Crystal & Symmetry & System & Theory & Density of states N(E) averaged over approximately E_F ± 0.4 eV [states/eV per atom] \\
\hline
1T-NbTe2 & P-3m1 & - & vdW-DF-cx & 0.620 \\
tetragonal Cu2Rh4Zr5Hf & I4mm, No. 107 & (110)-plane biaxial strain: +4.5% & r²SCAN-L & 0.903 \\